DFT results

crystal	symmetry	theory	result	experiment
Ca2ScAsO6	R-3	r2SCAN	volumetric mass density 4.38 g/cc; energy above the convex hull of competing phases 46 meV per atom; cohesive energy 5.68 eV/atom	-
AuAl	P213	r2SCAN	volumetric mass density 11.24 g/cc; energy above the convex hull of competing phases 94 meV per atom; cohesive energy 3.82 eV/atom; N(EF) 0.15 per eV per atom	AuAl (monoclinic B31, P21/m): density = 10.7 g/cm³
Rb2Li6Pd intermetallic	Fm-3m	r2SCAN	volumetric mass density 1.83 g/cc; energy above the convex hull of competing phases 218 meV per atom; cohesive energy 1.58 eV/atom; N(EF) 0.61 per eV per atom	-
molybdenum silicide Mo2Si3	I4/mmm	r²SCAN+rVV10	volumetric mass density 6.78 g/cc; energy above the convex hull of competing phases 198 meV per atom; cohesive energy 5.57 eV/atom; N(EF) 0.67 per eV per atom	-
cubic HoH2	-	r2SCAN	volumetric mass density 8.17 g/cc; energy above the convex hull of competing phases -27 meV per atom; N(EF) 0.20 per eV per atom	density = 8.04 g/cm³ (fluorite)
BiPSe2S2	P-1	r²SCAN+D4	volumetric mass density 4.87 g/cc; energy above the convex hull of competing phases 3 meV per atom	-
CsGa2SnGe3Te2	Amm2	r2SCAN	volumetric mass density 5.25 g/cc; energy above the convex hull of competing phases 63 meV per atom; cohesive energy 3.21 eV/atom; N(EF) 0.20 per eV per atom	-
molybdenum iridium boride MoIrB2	Imm2	r²SCAN+rVV10	volumetric mass density 12.05 g/cc; cohesive energy 6.81 eV/atom; N(EF) 0.391 per eV per atom	-